| formula | symmetry | case | method | remark | result |
|---|---|---|---|---|---|
| Zr5ZnSb3 | P63/mcm | (0001) surface, ending in ZrZn (out of Zr2Zn) over Zr3Sb3 and, on the other side, ending in Zr (out of Zr2Zn) over Zr3Sb3 | r2SCAN | - | average surface energy 1.51 J m⁻²; isotropic part of the mean tensile surface stress 1.8 N/m |
| NbRh3 | Pm-3m | neutral missing Rh atom (v_Rh), Rh-rich growth conditions | r2SCAN | - | defect formation energy without geometry optimisation 2.91 eV; ΔM_tot 0.0 Bohr magnetons |
| Na4CdU3N8 | R-3m | Eu on Na's site, site 3a at 0 0 0 | r2SCAN with HSE06 band edges | further charges may be stable | unpaired electron count at charge +2 6; unpaired electron count at charge +1 7; unpaired electron count at charge 0 8 |
| Y4In2O | I4/mmm | (001) slab, Y termination above In | r2SCAN | - | direction-averaged surface stress (tensile positive) 0.8 N/m |
| ZnGa4As4S | R3m | (01-120) surface, ending in ZnGa4As4S over ZnGa4As4S, from the bulk band edges | HSE06 | - | electron affinity χ 3.9 eV |
| Zn8TeSe7 | F-43m | F on Te's site | HSE06 | - | E(1-/1+) - E_VBM 1.90 eV; E_CBM - E(1-/1+) 0.23 eV |
| RuSe2 | Pa-3 | - | r2SCAN with HSE06 band edges | - | p-type pinning level above the valence band edge -0.34 eV; n-type doping limit (E_CBM − E_F) -1.29 eV |
| MgCuAs | P4/nmm | Zn atom occupying a Cu lattice site (Zn_Cu), optimal growth conditions for forming the defect | r2SCAN with HSE06 band edges | further charges may be stable | formation energy for E_F in the middle of the band gap 1.07 eV |
| Cu2In2Se3S | C2 | (110) slab, Cu termination above Se, from the bulk band edges | HSE06 | - | VBM depth below vacuum 5.6 eV |
| Zn3Mn3O8 | C2/m | (001) surface, ending in Mn over Zn | r2SCAN | - | workfunction 2.5 eV |
| C20H14O2 | P-1 | Cl on O's site, in equilibrium with the phases into which the crystal would decompose | r2SCAN+rVV10 with HSE06 band edges | further charges may be stable | defect formation energy of the +1 charge state for E_F at the valence band edge -0.42 eV; defect formation energy of the 0 charge state for E_F at the valence band edge 0.88 eV; defect formation energy of the -1 charge state for E_F at the valence band edge 5.01 eV |
| Ga2GeSe | I-42d | Se antisite on the Ga site (Se_Ga) | r2SCAN with HSE06 band edges | - | FWHM at 300 K of the luminescence from electron capture by a centre of charge 0 0.23 eV |
| Sb4Se3S3 | Pmc21 | (011) slab, S termination above Se, from the bulk band edges | r2SCAN+rVV10 | - | electron affinity χ 4.7 eV |
| CaCo2O4 | Pnma | Li atom occupying a Ca lattice site (Li_Ca), optimal growth conditions for forming the defect | r2SCAN with HSE06 band edges | further charges may be stable | formation energy for E_F in the middle of the band gap 0.73 eV |
| cubic double perovskite Ba2CaOsO6 | - | (111) slab, a half layer of Ca termination above Ba | r2SCAN | - | shift of the outer Ca atoms toward the vacuum, relative to the slab midplane -0.16 Å |
| TmPtSi | Pnma | (100) surface, ending in Si over Pt | r2SCAN | - | workfunction 5.0 eV |